Simulation summary

HSE06 hybrid DFT run on Ca6Ge2SO (C2/m) (remark: doubtful: it includes the strain energy of another functional's geometry) finished: enthalpy of mixing ΔH_mix from the Imma end members Ca3GeO and Ca3GeS = 34.65 meV atom⁻¹